Calculated properties

| crystal | space group | theory | bulk modulus B [GPa] |
|---|---|---|---|
| TlSe-type InTlS2 | - | r²SCAN | 28 |
| Ba2Nb3O9 | P-3m1 | r²SCAN | 196 |
| FeMn7NO17 | P1 | r²SCAN+U | 139 |
| GaMgBiS4 | P4/nnc | r²SCAN+rVV10 | 37 |
| SnPtMg | P-62m | r²SCAN | 102 |
| PtMgGe | F-43m | r²SCAN | 110 |
| Sr21La6O26 | R3m | r²SCAN | 92 |
| RhGa2ScO6 | P-1 | r²SCAN | 170 |
| OsRuReB6 | P-3m1 | r²SCAN | 338 |
| TaCu2LiS4 | P-42m | r²SCAN | 26 |
| Zn5O4S | P63/mmc | r²SCAN | 162 |
| Mn2CoN3 | P-3m1 | r²SCAN | 251 |
| Ca3SrCl8 | Pm-3m | r²SCAN | 42 |
| AgTe4 | C2 | r²SCAN+rVV10 | 28 |
| Ga4Ge3SiSe4 | P-3m1 | r²SCAN+D4 | 37 |
| Na3MgAs | P4/nmm | r²SCAN | 16 |